Crystal & System & Theory & Remark & Thermochemical threshold energy at 0 K [eV] \\
\hline
electron-induced heterolytic cleavage VBr4 → VBr3⁺ + Br⁻ in the gas phase & - & PBE0-D3(BJ)//ωB97X-D3(BJ) & not checked against measurements & 8.10 \\
e + RuF(CO)2 → CO + RuF(CO)+ + 2e (dissociative ionization, gas phase) & - & PBE0-D3(BJ)//ωB97X-D3(BJ) & not checked against measurements; a ground state's spin is unsure & 11.15 \\
electron-impact cracking of PbBr3 gas to PbBr2⁺ + Br + 2e⁻ & - & ωB97M-V//ωB97X-D3(BJ) & not checked against measurements & 10.10 \\
gas-phase dissociative ionization e⁻ + YH(NHMe)2 → Y(NHMe)2⁺ + H + 2 e⁻ & - & PBE0-D3(BJ)//ωB97X-D3(BJ) & not checked against measurements & 8.16 \\
electron-induced heterolytic cleavage SbO2F → SbOF⁺ + O⁻ in the gas phase & - & ωB97M-V//ωB97X-D3(BJ) & not checked against measurements; unsure, as CCSD(T) disagrees & 10.72 \\
gas-phase dissociative ionization e⁻ + SnMe3(OSiH3) → SnMe2(OSiH3)⁺ + CH3 + 2 e⁻ & - & r2SCAN-D4//ωB97X-D3(BJ) & not checked against measurements & 9.45 \\
gas-phase ion-pair formation e⁻ + TaMeCl4 → TaMeCl3⁺ + Cl⁻ + e⁻ & - & ωB97M-V//ωB97X-D3(BJ) & not checked against measurements & 7.06 \\
gas-phase dissociative electron attachment e⁻ + InMe(hfac) → In(hfac)⁻ + CH3 & hfac: hexafluoroacetylacetonato & ωB97M-V//ωB97X-D3(BJ) & not checked against measurements & -0.88 \\